When MgScZr [P4/nmm, no. 129] is calculated with HSE06 hybrid DFT, the ΔE_f is -0.03 eV per atom. We ran r2SCAN+D3(BJ)-ATM on K₃RbCdAs₂ [R3m, no. 160] (remark: without LO-TO splitting) and found that its ω_max(Γ) is 260 cm-1. We ran r2SCAN meta-GGA on Mg₂SeTe [P3m1, no. 156] (P = 4.5 GPa) and found that its volumetric change is -8.459 %. When BiSeO [I4/mmm] (at 2 GPa) is calculated with HSE06 hybrid DFT, the atomic volume is 20.0 A^3/atom. When Sr5SSe4 [I4/mmm] (at 2 GPa) is calculated with DD-r2SCANH, the computed minimum direct band gap is 3.830 eV. When NbNiB [P-62m] is calculated with r2SCAN meta-GGA (remark: doubtful), the phonon-limited basal-plane resistivity at 300 K is 114.4 uOhm cm, the phonon-induced electrical resistivity in the c direction at 300 K is 80.51 uOhm cm, the e-ph coupling constant is 0.237 and the electron mean free path at 300 K is 6.732 nm. When HfPdSi [C2/m, no. 12] is calculated with PET-OMAD-S (machine-learned potential), the ΔE_f is -0.93 eV per atom. We ran PET-MAD-S 1.6 (machine-learned potential) on Cd₄SSe₃ [R3m, no. 160] and found that its lattice thermal conductivity at 300 K, averaged over x, y and z is 6.415 W m⁻¹ K⁻¹, its κ_L (⊥ c, 300 K) is 6.743 W m⁻¹ K⁻¹ and its average lattice thermal conductivity of the isotopically pure crystal at 300 K is 6.562 W m⁻¹ K⁻¹. We ran DFT (PBEsol) on RbTlPdF₃Br [Pm, no. 6] and found that its atomic volume is 22.2 A^3/atom. When Na₂SiSeO₆ [R3, no. 146] (+2.25% biaxial strain in (112̄0), no Poisson relaxation) is calculated with DFT (PBEsol) (remark: without LO-TO splitting), the ω_max(Γ) is 739 cm-1. We ran PET-MAD-S 1.6 (machine-learned potential) on Pb₅Se₄Te [R3̄m, no. 166] and found that its isotropic shear modulus μ (Hill approximation) is 21.87 GPa, its Young's modulus E in the Hill approximation is 56.50 GPa, its C11 is 72.95 GPa, its C12 is 25.57 GPa, its C13 is 37.14 GPa and its C33 is 61.78 GPa. When Co₄CuAgAl₂ [Cmmm, no. 65] is calculated with r2SCAN meta-GGA, the atomic volume is 12.6 A^3/atom. We ran r2SCAN meta-GGA on SrAgLaIn [P4mm] (on the lattice of SrMgLaIn) and found that its bulk resistivity × MFP, c direction is 48.12 10⁻¹⁶ Ω m². We ran DFT (PBEsol) on Cd₂Hg₄STe₅ [P3m1, no. 156] and found that its ΔE_f is -0.22 eV per atom. We ran rev-vdW-DF2 on Sn2PtWS3Se5 [Pm] (remark: doubtful: it includes the strain energy of another functional's geometry) and found that its ΔE_f is -0.35 eV per atom. We ran DFT (PBEsol) on VN [P6̄2m, no. 189] (in the unit cell of TiN) and found that its N(E) within ~0.2 eV of E_F is 0.394 states/eV per atom. When Mg4ZnO5 [Immm] (-3% biaxial strain in the (010) plane) is calculated with PET-OMat-S (machine-learned potential), the strain-induced change in total energy is 17.48 meV/atom and the average in-plane stress (tensile positive) is -10.35 GPa. We ran HSE12 on ScPt₂Si₂ [C2/m, no. 12] (remark: without LO-TO splitting) and found that its ω_max(Γ) is 465 cm-1. We ran DFT (PBEsol) on K₂Sb₂STe₂Se [P1, no. 1] and found that its lowest optical phonon frequency at Γ (imaginary shown as negative) is 32.57 cm-1. We ran r2SCAN meta-GGA on LiNbO3-type ZnGeO₃ [R3c, no. 161] (+5.4% [11̄00]/[112̄0] shear strain) and found that its lowest optical phonon frequency at Γ (imaginary shown as negative) is 125.4 cm-1, its average high-frequency dielectric constant is 4.302 and its n_avg (long-wavelength limit, mean over directions) is 2.074. We ran r2SCAN meta-GGA on Al₅N₄As [Imm2, no. 44] and found that its N(E) within ~0.2 eV of E_F is 0.089 states/eV per atom. When MnGe4 [Im-3m] is calculated with DFT-LDA, the N(E) within ~0.2 eV of E_F is 0.730 states/eV per atom, the DOS spin polarization near E_F is 3.16 % and the maximum local spin moment is 1.878 μ_B. We ran r2SCAN meta-GGA on PbSnO3 [R3m] and found that its lowest optical phonon frequency at Γ (imaginary shown as negative) is 69.19 cm-1, its average high-frequency dielectric constant is 5.212, its n_avg (long-wavelength limit, mean over directions) is 2.283 and its Δn (n_e − n_o) is -0.021. When TiHfGaAl [Pmmm, no. 47] is calculated with r2SCAN meta-GGA, the ΔE_f is -0.45 eV per atom.